## a-InGaZnO4 (low density, 5.24 g/cc), O atom (bonded to 1 In and 3 Zn; 2.96 Å from the defect) at an O vacancy holding one H (charge +1; as H on metal; the missing O was bonded to 1 Ga and 2 Zn; nearest metals Ga at 1.9 Å, Zn at 2.1 Å, Zn at 2.2 Å, Zn at 3.0 Å and Ga at 3.0 Å)
r2SCAN meta-GGA results
remark: such values missed their lab check; a learned potential made the glass; includes a lasting rearrangement of the glass
quadrupole coupling C_Q of ¹⁷O: 1.95 MHz
field-gradient asymmetry η: 0.23

## TaSi2 (P6_222), F bound to the Si vacancy, F coordination: 1 Si + 1 Ta, incl. E_f of the Si vacancy, μ_F from F2(g), μ_Si from elemental Si
PBEsol on rescaled r2SCAN geometries results
remark: not checked against measurements
solution energy (without zero-point energy): 0.59 eV
solution energy (with zero-point energy from r2SCAN): 0.61 eV

## perovskite BaSnO3, (110) film at -2% biaxial strain, space group Cmmm
r2SCAN+rVV10 results
remark: not checked against measurements; functionals give different space groups
mean bond length of Ba: 2.886 Å
shortest bond of Ba: 2.856 Å
effective coordination number of Ba: 12.0
largest displacement of Ba from its ideal site: 0.00 Å
mean bond length of Sn: 2.041 Å
shortest bond of Sn: 2.019 Å

## Ru (P63/mmc), free-standing 1.71 nm thick (0001) film, 8 atomic layers, with 7.9 H atoms/nm² adsorbed in an ordered layer on the top face
RPBE on rescaled r2SCAN geometries results
remark: not checked against measurements
adsorption energy per H atom (against ½ H2, negative if bound, without zero-point energy): -0.47 eV

## w-Al0.67Sc0.33N(0001) capacitor (Pt(111) electrodes, shorted, V = 0), film: 8 cation layers, single domain, alloy ordering: zigzag minority-cation chains, electrodes: FCC Pt strained to film, interfaces: abrupt
r2SCAN+rVV10 results
remark: not checked against measurements
out-of-plane polarization in the film's middle as a share of the bulk's: 102 %

## Mg_Al at the 180° (21-30) domain wall in wurtzite AlN, defect of charge -1, one per 83 Å² of domain wall, +4% biaxial strain at right angles to the polar axis, IDB* advancing by moving its pre-existing kinks (one every 2½ cells)
HSE06 on r2SCAN+rVV10 geometries results
remark: not checked against measurements
barrier for the same area of wall without the defect: 0.654 eV

## gaseous Zr(OMe), name: methoxozirconium
ωB97M-V without VV10//ωB97X-D3(BJ) results
remark: not checked against measurements
mean static electronic polarizability: 20.1 Å³

## TiAl (P4/mmm), (001) facet, L10 structure, 16.2 Å slab, relaxed in the 1×1 cell, cut between atomic planes 2.03 Å apart, with Ti outermost on one side and Al on the other, on the side cut with Al outermost, for the Ti atom 1.88 Å below the outermost atom
r2SCAN meta-GGA results
remark: r2SCAN probably overstates the clean faces' magnetism
outward displacement from the bulk site: 0.04 Å
lateral displacement from the bulk site: 0.00 Å
Bader charge: 0.72 e
shortest Ti-Al distance: 2.737 Å
atomic magnetic moment: 0.00 μB

## V5SiB2 (I4/mcm), DFT-r2SCAN optimised crystal structure
HSE06 hybrid DFT results
ballistic conductance per area (across the (001) plane): 0.497 ×10¹⁵ S/m²
ballistic conductance per area (across the (100) plane): 0.425 ×10¹⁵ S/m²
ballistic conductance per area (across the (110) plane): 0.419 ×10¹⁵ S/m²
ballistic conductance per area (across the (101) plane): 0.438 ×10¹⁵ S/m²
ballistic conductance per area (across the (111) plane): 0.436 ×10¹⁵ S/m²

## the gas-phase reaction Ti(C5Me5)I3 → Ti(C5Me5)I2 + I
a collision-limit estimate on PBE0-D3(BJ) results
remark: not checked against measurements; the functionals disagree widely
log10 of an upper bound on the high-pressure rate constant in s⁻¹ (200 °C): -6.5
log10 of an upper bound on the high-pressure rate constant in s⁻¹ (300 °C): -2.3
log10 of an upper bound on the high-pressure rate constant in s⁻¹ (400 °C): 0.6

## Sr-doped polar orthorhombic ZrO2 (Pca2₁) with Sr on 3.12% of cation sites and charge-compensating vacancies on 1.56% of O sites, (111) film, ε_xx = ε_yy = -3%, single SQS cell (Zr31SrO63)
r2SCAN+rVV10 results
remark: not checked against measurements
mean static permittivity (at fixed strain): 24.4
static permittivity normal to the film (at fixed strain): 26.3
mean optical permittivity: 5.01
static permittivity along the long axis a (at fixed strain): 20.1
static permittivity along b (at fixed strain): 23.8
static permittivity along the polar axis c (at fixed strain): 29.2

## clean W(110) surface, one impact of a neutral 15 eV Ar atom, incident along the normal, aimed at a point 0.1 Å from the middle of the widest gap between the top atoms, on a line that passes 1.57 Å from W at the top and 1.73 Å from W at the top, slab at 0 K, at the moment of the greatest force on the projectile
r2SCAN+rVV10 on r2SCAN geometries results
remark: not checked against measurements; one trajectory, not a mean
potential energy (relative to the slab at rest and the projectile far away): 11.96 eV

## Si(100)-2×1:H, with a single H on every dimer atom, reaction Si-H* + Si2Cl6 → Si-Cl* + SiH(SiCl3)Cl2, 1.18 nm² surface unit cell, gas-phase pressure of 10 Pa
transition-state theory on r2SCAN+rVV10 results
remark: this method missed its lab check on sticking probabilities
log10 of the net rate per site in s⁻¹, ignoring competing reactions (150 °C): -13.9
log10 of the net rate per site in s⁻¹, ignoring competing reactions (250 °C): -11.4
log10 of the net rate per site in s⁻¹, ignoring competing reactions (350 °C): -9.6
log10 of the net rate per site in s⁻¹, ignoring competing reactions (450 °C): -8.4

## AlH(CH3)2Cl* + NiCl* → Al(CH3)2Cl* + NiHCl* on NiAl(110) (Al/Ni termination)
rev-vdW-DF2 results
remark: this method puts whole depositions too far uphill
reaction energy (each species adsorbed separately): -0.82 eV

## gaseous CHF2, name: difluoromethyl radical
PBE0-D3(BJ)//ωB97X-D3(BJ) results
remark: this method's mean absolute error is over its lab check's limit
adiabatic electron affinity: 0.47 eV

## gaseous WO2, 10 Pa partial pressure, N2 buffer gas at 100 Pa
unimolecular rate theory on PBE0-D3(BJ) results
remark: the same calculation in ωB97M-V missed its lab check on main-group rates; spin-orbit coupling is treated only roughly; a ground state's spin is unsure
log10 of an upper bound on the total one-step unimolecular decomposition rate in s⁻¹ (100 °C): -80.7
log10 of an upper bound on the total one-step unimolecular decomposition rate in s⁻¹ (200 °C): -61.6
log10 of an upper bound on the total one-step unimolecular decomposition rate in s⁻¹ (300 °C): -49.2
log10 of an upper bound on the total one-step unimolecular decomposition rate in s⁻¹ (400 °C): -40.5

## Ge-doped t-ZrO2 (P42/nmc, 6.25% Ge on cation sites), Zr30Ge2O64 SQS supercell, one configuration, matched to the polar phase's (001) plane at 0% biaxial strain, own lowest-energy orientation
DFT-LDA results
remark: the same calculation in r2SCAN+rVV10 missed its lab check
mean static permittivity (at fixed strain): 38.3
static permittivity normal to the film (at fixed strain, with its fourfold axis in the film's plane): 47.1
lowest principal static permittivity (at fixed strain): 19.6
middle principal static permittivity (at fixed strain): 46.2
highest principal static permittivity (at fixed strain): 49.2

## NiSi (Pnma), randomly distributed C interstitials, 6.2 per 100 lattice sites, initial site selected by a machine-learning potential, static lattice, directionally averaged
LDA + Kubo-Greenwood on PBEsol geometries results
remark: not checked against measurements; the interstitials may not be on their most stable site; another site could change it twofold or more; many defects may have changed form on relaxing; a cell changed shape, which a film might not allow
residual resistivity: 135 μΩ cm
residual resistivity per defect concentration: 22 μΩ cm per % of sites

## LiNbO3-type LiTaO3, interstitial P atom (P_i)
r2SCAN with HSE06 band edges results
remark: a lower state may be missing; the host's gap is unsure
transition level above valence band (+3/-1): 4.21 eV
transition level below conduction band (+3/-1): 1.23 eV
transition level above valence band (-1/-3): 4.60 eV
transition level below conduction band (-1/-3): 0.84 eV

## the reaction CH3CC* → CH2CC* + H* on Mo/N-terminated β-Mo2N(001)
optB88-vdW//rev-vdW-DF2 results
remark: not checked against measurements; the program warned about an electronic state
reaction energy (each species adsorbed separately): -0.35 eV

## free-standing (011) slab of polar orthorhombic (Pca21) ZrO2 with 8 cation layers, polar axis [001], HF-covered surfaces (3 HF/38 Å² each)
one-shot HSE06 on r2SCAN+rVV10 orbitals and geometries results
remark: not checked against measurements; sensitive to the arrangement of H; the k-mesh can miss a band edge
ionisation energy (polarization's positive face): 7.21 eV
ionisation energy (polarization's negative face): 8.57 eV
electron affinity (polarization's positive face): 2.64 eV
electron affinity (polarization's negative face): 4.00 eV
theoretical band gap (counting any surface states): 4.6 eV

## trivalent Si center back-bonded to two N atoms and one O atom near the Si(001)/Si4O5N2 interface, 4.1 Å into the amorphous Si4O5N2 from interface 1, total charge 0, reaction: Si-H + HF → Si-F + H2
HISS results
remark: one path at one site in one model; an end point may not be fully relaxed; more than one step, with one saddle converged; the path dips below its end; the products have a lower arrangement; not checked against measurements
reverse barrier: 2.01 eV

## otherwise clean GaN(11-20) surface, reaction H* + H* → H2(g) (recombinative desorption) at two bonded surface atoms (Ga-H and N-H), surface cell area 1.14 nm²
r2SCAN+rVV10 results
zero-point correction to the activation barrier: -0.14 eV
zero-point correction to the reaction energy (to the separated products): -0.22 eV

## clean AlN(11-20) surface, neutral In atom on Al's site, 1.07 nm² surface cell
HSE06-D3(BJ)//r2SCAN+rVV10 results
remark: its k-points omit Γ, so the gap may be too wide
theoretical gap of the thin slab with its surface states (with In in the third atomic layer): 4.72 eV
highest occupied level of the slab (with In in the third atomic layer, relative to vacuum): -6.57 eV
lowest unoccupied level of the slab (with In in the third atomic layer, relative to vacuum): -1.85 eV
theoretical gap of the thin slab with its surface states (with In in the fourth atomic layer): 4.73 eV
highest occupied level of the slab (with In in the fourth atomic layer, relative to vacuum): -6.59 eV
lowest unoccupied level of the slab (with In in the fourth atomic layer, relative to vacuum): -1.87 eV

## monoclinic HfO2 (P2_1/c), Sn-for-Hf substitution (Sn_Hf), net magnetization 0 μB (q = 0), 1 μB (q = -1)
HSE06 hybrid DFT results
remark: one charge is never the lowest (negative U)
mass-weighted displacement ΔQ between the charge states (0/-1): 2.03 amu^½ Å
largest displacement of an atom between the charge states (0/-1): 0.19 Å

## aqueous cleavage of the Si-Si bond of SiF-Si across the dimer of a nine-atom cage cut from Si(100) and capped with H (a cluster model of silicon) by F⁻, associative pathway, 3 additional explicit waters, etchant concentration 1 mol/L
ωB97M-V/SMD//B3LYP-D4 results
remark: this method missed its lab check; in ωB97M-V/SMD it lies below a neighboring minimum, so is no barrier from that side
Gibbs energy of the first transition state relative to the separated reactants (Si-F forms, 25 °C): 23.1 kJ/mol

## La-doped polar orthorhombic Hf0.5Zr0.5O2 (Pca2₁) with La on 6.25% of cation sites and charge-compensating vacancies on 1.56% of O sites, Hf15Zr15La2O63 SQS (one configuration), (111) film, in-plane strain +3% biaxial, single domain, long axis labelled 1, polarization axis labelled 3 with its sense taken from the fluorite parent
DFT-LDA results
remark: not checked against measurements
piezoelectric constant e33: -2.06 C/m²
piezoelectric constant e31: -3.14 C/m²
piezoelectric constant e32: -3.00 C/m²
piezoelectric constant e15: -0.32 C/m²
piezoelectric constant e24: 0.80 C/m²

## single Al vacancy at the Al-terminated RhAl(100) surface (CsCl type), lowest-energy termination, no surface reconstruction
RPBE results
remark: not checked against measurements; uses lower magnetic states in which it wasn't relaxed; this ideal face wouldn't be stable in equilibrium
effective formation energy (against the bulk, stoichiometric crystal at 300 °C): -1.09 eV

## a-SiN:H with 20 at.% H (Si44N62H26 model), one Xe atom, deepest energy well in a single cell, centered 2.87 Å from the closest atom of the undisturbed matrix, with a closest contact of 2.88 Å between Xe and H
PBE0-D3(BJ) on r2SCAN+rVV10 geometries results
remark: not checked against measurements; the glass is a bond-switching model
solution energy (from the free gas, negative if bound): -0.59 eV

## the aqueous oxidation of the Si-Si bond of SiH(SiH3)(OH)-SiH3 (a cluster model of silicon) by HO2⁻, 3 further explicit waters, etchant at 1 mol/L, multistep oxidation
ωB97M-V/SMD//B3LYP-D4 results
remark: this method missed its lab check
gas-phase electronic part of the Gibbs energy barrier at 25 °C: 1.4 kJ/mol
continuum solvation part of the Gibbs energy barrier at 25 °C: 20.2 kJ/mol
zero-point part of the Gibbs energy barrier at 25 °C: -0.8 kJ/mol
thermal enthalpy part of the Gibbs energy barrier at 25 °C: -3.8 kJ/mol
entropic (-TΔS) part of the Gibbs energy barrier at 25 °C: 11.8 kJ/mol

## 4H-SiC, vacancy–O defect pair (V_C–O_C), minimum-energy configuration at every charge state
DD-r2SCAN results
remark: not checked against measurements
relaxation volume (charge 0): -1.5 Å³
slope of the formation energy with tensile biaxial strain in the (001) plane (charge 0): 243 meV/%
slope of the formation energy with tensile strain under uniaxial stress along [100] (charge 0, minimum over orientations): -74 meV/%
slope of the formation energy with tensile strain under uniaxial stress along [100] (charge 0, maximum over orientations): 183 meV/%

## rutile TiO2 supercell (8 formula units) containing 1 oxygen vacancy and 2 Y substituting for Ti, epitaxial (001) film at +2% biaxial strain, lowest in energy of the configurations tested, Imm2, referred to ideal rutile axes, a ≤ b
DFT-LDA results
remark: the same calculation in PBEsol on the r2SCAN+rVV10 structure missed its lab check
optical permittivity along a: 5.36
optical permittivity along b: 5.36
optical permittivity along c: 5.98